Simulation summary

[r²SCAN] HfZrTiS3Se3 in Cm: calculated smallest direct gap = 0.557 eV